Calculated properties

An In-on-N substitution (InN) in Nb4N3 (space group I4/mmm, #139) (most favorable crystallographically distinct site) was studied in optB86b-vdW on r²SCAN geometries (remark: not checked against measurements), where its E_sol(In) vs. bulk In and N2 equals 9.95 eV.
Within r2SCAN, an Y-on-Hf substitution (YHf) in HfN (hafnium nitride) (space group Fm-3m, #225) (remark: not checked against measurements) is found to have a heat of solution of yttrium (references: bulk Y and bulk Hf) of -0.13 eV.